monoclinic sodium lutetium silver antimonide (NaLuAg8Sb4) (C2/m) was studied in PBE, where its average distance from the Na site to its 12 nearest neighbors equals 3.310 Å.